{"compound": "YTeF", "space_group": "P-6m2", "method": "DFT (r2SCAN)", "cell volume per atom [Å³/atom]": 21.1}
{"compound": "SnCdNa₂Se₄", "space_group": "#82", "method": "DFT (PBEsol)", "cell volume per atom [Å³/atom]": 30.0}